First-principles data

[transition-state theory on r²SCAN+rVV10] amorphous SiO₂ surface with an OH density of 4.1 nm⁻², reaction MoOF4 → MoOF3* + F* at a full inhibitor layer of acetic acid (bound by AcOH + OH* → C2H3O2* + H2O; 3.4 per nm²), less one molecule per cell,, supercell area 1.45 nm², p_gas = 10 Pa (remark: not checked against measurements; one patch of a glass that a learned potential made; the product can fall back, so it assumes a further step that takes 1 s; the slab has a lower form; with estimated vibrations): log10 of the net rate per site in s⁻¹ at 250 °C, for this reaction in the absence of competing ones = -15.1, log10 of the net rate per site in s⁻¹ at 400 °C, for this reaction in the absence of competing ones = -14.8, log10 of the net rate per site in s⁻¹ at 550 °C, for this reaction in the absence of competing ones = -14.7